compound & system & theory & remark & result \\
\hline
vacuum-separated Hf$_{0.5}$Zr$_{0.5}$O$_{2}$ (001) slab containing 6 cation planes and constructed from the tetragonal structure (space group P42/nmc) & indexed on a 3.6 × 3.6 × 5.2 Å cell, Hf and Zr in alternate planes, with 1 HCl taken up on each face per 26 Å² cell & r2SCAN on r2SCAN+rVV10 geometries & not checked against measurements & E$_{rel}$ of the parent crystal (reference: bulk monoclinic P21/c) 113.7 meV per cation \\
isolated Zn⁰–Kr⁰ atom pair & lowest electronic state found, spin-unrestricted & scalar-relativistic r2SCAN & - & ⟨S²⟩ at 0.6 Å 2.05; ⟨S²⟩ at 0.7 Å 0.00; ⟨S²⟩ at 0.8 Å 0.00; ⟨S²⟩ at 0.9 Å 0.00; ⟨S²⟩ at 1 Å 0.00; ⟨S²⟩ at 1.1 Å 0.00 \\
gas-phase reaction F2 → 2 F & - & RPBE//PBE0-D3(BJ) & not checked against measurements & ΔH$_{rxn}$ at 298 K 180.6 kJ/mol \\
MoO$_{2}$⁺ + Br + 2e⁻ channel in electron ionization of gaseous MoO$_{2}$Br & - & PBE0-D3(BJ)//ωB97X-D3(BJ) & not checked against measurements & 0 K thermochemical limit for the reaction 12.60 eV \\
amorphous SiO2 with 4.1 OH per nm² & reaction Ru(PhEt)(Et-chd) → Ru(PhEt)* + Et-chd (Ru(PhEt)(Et-chd) = (1-ethyl-1,4-cyclohexadiene)(ethylbenzene)ruthenium) at a full inhibitor layer of butylphosphonic acid (bound by BuPO3H2 + OH* → PC4H10O3* + H2O; 3.4 per nm²), 1.45 nm² cell, gas at 10 Pa & transition-state theory on rev-vdW-DF2//r2SCAN+rVV10 & not checked against measurements; from a constrained structure, not a true saddle; one patch of a glass that a learned potential made; the constraint may raise the top; the slab has a lower form; the true top may be higher; with estimated vibrations & log10 of the first-order rate constant for reaction of the adsorbed species, in s⁻¹, at 250 °C -30.5 \\
B19 MoRh & - & TASK & not checked against measurements; the lattice has imaginary phonons at 295 K in one or more functionals & G/A (ballistic) across (111) 1.28 ×10¹⁵ S/m²; orientation-averaged ballistic conductance per unit area 1.20 ×10¹⁵ S/m² \\
gas-phase dissociative electron attachment e⁻ + FeCpH(CO) → FeCpH⁻ + CO & - & PBE0-D3(BJ)//ωB97X-D3(BJ) & not checked against measurements & 0 K thermochemical limit for the reaction 0.26 eV \\
clean Mo(110) & trimethoxy(propyl)silane adsorbed, 1.12 nm² cell, gas at 10 Pa & transition-state theory on r2SCAN+rVV10 & the adsorbed molecule has a nearly broken bond & lg θ$_{eq}$ for molecular adsorption at 250 °C, with no reactions considered 0.0 \\
a-In–Ga–Zn–O with cation ratio In:Ga:Zn = 1:3:2 & Ga atom (bonded to 4 O at 1.79 to 1.90 Å), defect-free, quenched sample 5 & r2SCAN with semicore states & such values missed their lab check; a learned potential made the glass & ⁷¹Ga quadrupolar coupling constant C_Q -25.0 MHz \\
gas-phase dissociative electron attachment e⁻ + GaMe2(OiPr) → GaMe2⁻ + OiPr & - & CCSD(T)//ωB97X-D3(BJ) & not checked against measurements & 0 K thermochemical limit for the reaction 3.27 eV \\
gas-phase dissociative ionization e⁻ + MgCpBr → MgBr + Cp⁺ + 2 e⁻ & - & B2GP-PLYP-D3(BJ)//ωB97X-D3(BJ) & not checked against measurements & 0 K thermochemical limit for the reaction 11.76 eV \\
amorphous HfO$_{2}$ capacitor with TaN(001) electrodes and 4.8 excess O atoms per nm² & Ta atom (bonded to 3 O at 1.99 to 2.12 Å and 5 N at 2.19 to 2.52 Å; bonded to the added O; 0.5 Å outside the electrode's outer plane) at interstitial O (2.2 Å into the amorphous HfO2 from the electrode's outer plane) in a stack & LAK ΔSCF on r2SCAN geometries & atoms' shifts narrowly missed their lab check; one small model of the interface; the stack has a lower, rebuilt form & ΔE$_{B}$(Ta 4f) relative to TaF$_{5}$ vapor (solid referred to the Fermi level, vapor to the vacuum level) -10.47 eV; shift in the tantalum 4f binding energy from its average in the interior of the electrode in the structure without the defect 1.30 eV \\